DFT results

When a neutral nitrogen interstitial in monoclinic Zr7C3N4 [#12] (42-atom supercell, elemental reference states) is calculated with OFR2 (remark: doubtful: it includes the strain energy of another functional's geometry), the E_form is 2.10 eV.

When a neutral Ir vacancy in IrNi3Si4 [R3] (32-atom cell, from the pure elements) is calculated with PBEsol, the E_form is 1.99 eV.

When neutral antisite zinc on the aluminum sublattice (13-fold site) in trigonal RhZn2Al6 [#157] (27-atom supercell, elemental reference states) is calculated with HSE06 (remark: doubtful: it includes the strain energy of another functional's geometry), the E_form is 0.16 eV.

When a neutral vacancy on the copper sublattice in orthorhombic ZrCu4Al8 [#71] (26-atom supercell, elemental reference states) is calculated with r2SCAN, the E_form is 0.84 eV.

When a neutral Ga-on-In antisite (site 1 of 4) in In2Ga2P3As [P1] (32-atom cell, from the pure elements) is calculated with vdW-DF3-opt1 (remark: doubtful: it includes the strain energy of another functional's geometry), the E_form is -0.35 eV.

We ran r2SCAN+SOC on neutral antisite silver on the tellurium sublattice (site 2 of 2) in monoclinic Ag5BiTe6 [#12] (36-atom supercell, elemental reference states) (remark: doubtful: it includes the strain energy of another functional's geometry) and found that its E_form is 0.55 eV.

We ran PET-MAD-S 1.6 (machine-learned potential) on a neutral Pb-on-Sn antisite (site 3 of 3) in Pb4Sn3S5Se2 [Cm] (42-atom cell, from the pure elements) and found that its E_form is -0.61 eV.

When a neutral Ni-on-Y antisite (14-fold site) in Y5Ni2Bi [Fmmm] (32-atom cell, from the pure elements) is calculated with PET-OMat-S (machine-learned potential), the E_form is 0.16 eV.

We ran r2SCAN+SOC on a neutral vacancy on the silicon sublattice (site 1 of 2) in orthorhombic Ba2ZnSi3 [#69] (24-atom supercell, elemental reference states) and found that its E_form is 2.22 eV.

We ran HSE06 on a neutral tellurium interstitial in trigonal BeZnTe2 [#156] (36-atom supercell, elemental reference states) and found that its E_form is 2.65 eV.

When neutral antisite germanium on the chlorine sublattice (site 2 of 2) in rhombohedral Li2PbGeCl6 [#146] (40-atom supercell, elemental reference states) is calculated with BEEF-vdW (remark: doubtful: it includes the strain energy of another functional's geometry), the E_form is 4.27 eV.

We ran r2SCAN on a neutral Cd interstitial in Cd4Zn2S3Te3 [P3m1] (36-atom cell, from the pure elements) and found that its E_form is 2.01 eV.

We ran HSE06 on neutral antisite tellurium on the zinc sublattice (next to 1 S and 3 Te) in orthorhombic Zn8SSeTe6 [#25] (32-atom supercell, elemental reference states) (remark: doubtful: it includes the strain energy of another functional's geometry) and found that its E_form is 3.88 eV.

When a neutral N interstitial in MoIr6Rh [P-6m2] (24-atom cell, from the pure elements) is calculated with MS-B86bl (remark: doubtful: it includes the strain energy of another functional's geometry), the E_form is 3.11 eV.

We ran r2SCAN+rVV10 on a neutral vacancy on the molybdenum sublattice (next to 2 S and 4 Te) in orthorhombic WMo3S4Te4 [#25] (24-atom supercell, elemental reference states) and found that its E_form is 4.09 eV.

We ran vdW-DF2 on a neutral Mo vacancy (next to 6 Te) in WMoS2SeTe [P3m1] (36-atom cell, from the pure elements) (remark: doubtful: it includes the strain energy of another functional's geometry) and found that its E_form is 0.55 eV.

We ran r2SCAN on a neutral Al vacancy (site 2 of 2) in TiRu4Al3 [I4/mmm] (32-atom cell, from the pure elements) and found that its E_form is 4.61 eV.

We ran r2SCAN+rVV10 on neutral antisite lithium on the copper sublattice in monoclinic Li5CuO4 [#12] (40-atom supercell, elemental reference states) and found that its E_form is 1.15 eV.

We ran PET-MAD-S 1.6 (machine-learned potential) on a neutral vacancy on the copper sublattice in tetragonal Sc4Rh3Cu [#123] (32-atom supercell, elemental reference states) and found that its E_form is 1.21 eV.

We ran r2SCAN on a neutral interstitial oxygen atom in hexagonal ZrRh3Ge2 [#194] (36-atom supercell, elemental reference states) and found that its E_form is -1.49 eV.

We ran PET-OMat-S (machine-learned potential) on a neutral N vacancy in Mn2FeC6N6 [P-31m] (30-atom cell, from the pure elements) and found that its E_form is 3.74 eV.

When neutral antisite gallium on the phosphorus sublattice in rhombohedral Ga4Al2PAs5 [#146] (48-atom supercell, elemental reference states) is calculated with PBEsol (remark: doubtful), the E_form is 2.30 eV.

When a neutral gold interstitial in orthorhombic MnAu14Ge [#38] (32-atom supercell, elemental reference states) is calculated with r2SCAN, the E_form is 1.56 eV.

When neutral antisite cadmium on the magnesium sublattice in rhombohedral MgCdZn2O4 [#160] (32-atom supercell, elemental reference states) is calculated with PBEsol, the E_form is 3.51 eV.